According to PBE, tetragonal Al2Mo [P4/mmm] has a resistivity times mean free path, ρλ (along c) of 16.15 10⁻¹⁶ Ω m².